Computed values

BiSb$_{3}$Te$_{6}$, 2D slab by HSE06@PBE => E$_{vac}$ − E$_{CBM}$ 4.19 eV
HfSe2, sheet, +1.6% uniaxial strain in its plane, at right angles to a shortest lattice vector by DFT-PBEsol => E$_{vac}$ − E$_{CBM}$ 5.03 eV
CrOCl, 2D slab, ε$_{biax}$ = +0.8% in plane by DFT-PBEsol => E$_{vac}$ − E$_{CBM}$ 5.01 eV
CdI$_{2}$ (cadmium iodide), 2D slab by DFT-HSE06 => E$_{vac}$ − E$_{CBM}$ 3.43 eV
BAs, sheet by PW91 => E$_{vac}$ − E$_{CBM}$ 4.17 eV
GeSb2S4, sheet by DFT (LDA) (remark: doubtful) => E$_{vac}$ − E$_{CBM}$ 5.96 eV
MnFeP$_{2}$Se$_{6}$, 2D slab, in the unit cell of MnFeP$_{2}$S$_{6}$ by DFT-r2SCAN => E$_{vac}$ − E$_{CBM}$ 3.88 eV
MoSe$_{2}$ (molybdenum selenide), 2D slab, ε$_{biax}$ = -2% in plane by HSE06@PBE => E$_{vac}$ − E$_{CBM}$ 3.35 eV
Al$_{4}$N$_{3}$Cl$_{3}$, 2D slab, in the unit cell of Ga$_{4}$N$_{3}$Cl$_{3}$ by DFT-PBE (remark: doubtful) => E$_{vac}$ − E$_{CBM}$ 3.99 eV
ZnCl$_{2}$ (zinc chloride), 2D slab by r2SCAN+D3(BJ) => E$_{vac}$ − E$_{CBM}$ 2.80 eV
SnPt$_{2}$Se$_{3}$S$_{3}$, 2D slab by HSEsol (remark: doubtful) => E$_{vac}$ − E$_{CBM}$ 5.37 eV
PtSe$_{2}$ (platinum selenide), 2D slab by DFT-r2SCAN => E$_{vac}$ − E$_{CBM}$ 4.39 eV
Ga$_{4}$Te$_{2}$SeS, 2D slab by DFT (LDA) (remark: doubtful) => E$_{vac}$ − E$_{CBM}$ 4.18 eV
BiSbSe$_{3}$, 2D slab, ε$_{biax}$ = +2% in plane by DFT-r2SCAN (remark: doubtful) => E$_{vac}$ − E$_{CBM}$ 5.24 eV
ZrSnS$_{4}$ (zirconium tin sulfide), 2D slab, uniaxial ΔL/L$_{0}$ = +2.4% along the in-plane direction orthogonal to a shortest lattice vector by DFT-PBEsol => E$_{vac}$ − E$_{CBM}$ 6.34 eV
TaNbSe$_{2}$S$_{2}$I$_{4}$, 2D slab, uniaxial ΔL/L$_{0}$ = +3% along the in-plane direction orthogonal to a shortest lattice vector by HSE06@PBE => E$_{vac}$ − E$_{CBM}$ 3.23 eV
ordered In$_{0.75}$Ga$_{0.25}$S, 2D slab by DFT (LDA) (remark: doubtful) => E$_{vac}$ − E$_{CBM}$ 4.70 eV
SnSO$_{4}$, 2D slab by PW91 => E$_{vac}$ − E$_{CBM}$ 3.34 eV
In$_{5}$GaSe$_{6}$ (indium gallium selenide), 2D slab by TPSS (remark: doubtful) => E$_{vac}$ − E$_{CBM}$ 4.41 eV
BiSb$_{3}$Se$_{2}$Te$_{4}$, 2D slab by HSE06@PBE => E$_{vac}$ − E$_{CBM}$ 4.28 eV
BSb, 2D slab, ε$_{biax}$ = -1% in plane by DFT-r2SCAN => E$_{vac}$ − E$_{CBM}$ 4.19 eV
Zr4SSe7, sheet by DFT-r2SCAN => E$_{vac}$ − E$_{CBM}$ 5.18 eV
BiSbSe2Te, sheet by DFT-PBE => E$_{vac}$ − E$_{CBM}$ 4.82 eV
MoSeTe, 2D slab, ε$_{biax}$ = +1.2% in plane by DFT (LDA) => E$_{vac}$ − E$_{CBM}$ 4.31 eV